Simulation summary

SnSi3C4 in Cm was studied in GFN1-xTB (tight binding) (remark: doubtful), where its m_e* equals 0.63 m0. Within DFT (PBEsol), orthorhombic GeSi3O8 in Cmmm, No. 65 (+3% (001) biaxial strain) is found to have a m_e* of 0.39 m0. monoclinic PbGeI4 in C2/m, No. 12 was studied in WC, where its m_e* equals 0.37 m0. Within PBE+D3(BJ), monoclinic SnGeSi2O8 in C2, No. 5 ([100] axis strained uniaxially by +0.8%) is found to have a m_e* of 0.56 m0. Within DFT (PBE), hexagonal Sr3GaPO7 in P6_3mc, No. 186 is found to have a m_e* of 0.46 m0. Within DFT (LDA), tetragonal NaScTe2 in I4/mcm, No. 140 is found to have a m_e* of 0.61 m0. rhombohedral Ga2Al3As5 in R3m, No. 160 (-1.5% (10-10) biaxial strain) was studied in DFT (PBE), where its m_e* equals 0.07 m0. trigonal CuBiO2 in P3m1, No. 156 (under an applied pressure of 4 GPa) was studied in mBJ, where its m_e* equals 3.20 m0. Within PBE+D3(BJ), monoclinic Mo4S4SeTe3 in Cm, No. 8 (+0.8% (100) biaxial strain) (remark: doubtful: the gap is so narrow that the bands may be inverted) is found to have a m_e* of 0.62 m0. Within DFT (r2SCAN), diopside (calcium magnesium disilicate) in C2/c, No. 15 (+2% (001) biaxial strain, out-of-plane dimension fixed) is found to have a m_e* of 0.45 m0. Within DFT (PBE), rutile tin(IV) oxide in P4_2/mnm, No. 136 is found to have a m_e* of 0.16 m0. In experiments on it, the electron mass is 0.3 m_e (density-of-states). n = 2 Ruddlesden–Popper Sr3Ti2O7 (-2.4% axial strain along [110] at fixed cross-section) was studied in optB88-vdW, where its m_e* equals 0.61 m0. HfGe2SiO8 in C2/m was studied in DFT (r2SCAN), where its m_e* equals 0.37 m0. BiSbS3 in Cc was studied in DFT (PBEsol), where its m_e* equals 0.40 m0. rhombohedral AlB5N6 in R32, No. 155 ([11-20] axis strained uniaxially by +1.6%) was studied in PBE+D3(BJ) (remark: doubtful), where its m_e* equals 1.02 m0. rhombohedral Y2Sc2GaN5 in R3m, No. 160 (-3% (0001) biaxial strain, out-of-plane dimension fixed) was studied in DFT (PBEsol) (remark: doubtful: the gap is so narrow that the bands may be inverted), where its m_e* equals 0.24 m0. monoclinic Y3Sc2InN6 in Pm, No. 6 (applied [100]–[010] shear of +5.4%) was studied in DFT (PBE), where its m_e* equals 0.25 m0. rhombohedral Zr2Co2PSb in R3m, No. 160 was studied in DFT (PBE), where its m_e* equals 2.17 m0. monoclinic CuBiCl4 in C2/m, No. 12 was studied in PBE+D3(BJ), where its m_e* equals 0.70 m0. orthorhombic MgSn3O4 in Amm2, No. 38 was studied in DFT (LDA), where its m_e* equals 0.31 m0. Within GLLB-SC, orthorhombic lead(II) zirconate in Amm2, No. 38 (+2% (001) biaxial strain) is found to have a m_e* of 0.40 m0. Within DFT (PBEsol), cubic BaZrO3 in Pm-3m (+1.5% uniaxial strain along [001]) is found to have a m_e* of 0.48 m0. Within GLLB-SC, SiO2 in C2/c is found to have a m_e* of 0.59 m0. When SiO2 (amorphous) is measured, the electron mass is 0.5 m_e (film, tunnelling effective mass, thermally grown thin oxide, Fowler-Nordheim tunnelling). Within DFT (PBEsol), trigonal AlScO3 in P3m1, No. 156 (under an applied pressure of 4.5 GPa) is found to have a m_e* of 0.44 m0. Within DFT (PBE), GeHf2O6 in C222 (+2% biaxial strain in the (100) plane, other dimensions held) is found to have a m_e* of 0.69 m0. hexagonal WSSe in P-6m2, No. 187 (-1% (0001) biaxial strain) was studied in GFN1-xTB (tight binding) (remark: doubtful), where its m_e* equals 0.63 m0. Within DFT (PBEsol), tetragonal Cu2InAlTe4 in I-4, No. 82 ([110] axis strained uniaxially by -1.2%) is found to have a m_e* of 0.06 m0. Within vdW-DF2, AlTaO4 in I-4m2 (remark: doubtful) is found to have a m_e* of 0.58 m0. Within DFT (LDA), hexagonal K6ZnS4 in P6_3mc, No. 186 ([11-20] axis strained uniaxially by -1.5%) is found to have a m_e* of 0.33 m0. wurtzite MgO in P63mc (on the lattice of ZnO) was studied in DFT (PBE), where its m_e* equals 0.33 m0. A sheet of HfTiS6 (-1% biaxial strain in its plane) was studied in DFT (PBE), where its m_e* equals 0.54 m0. Within SCAN, a 2D sheet of Mo2S3Se (both in-plane lattice constants changed by +0.5%) is found to have a m_e* of 0.44 m0.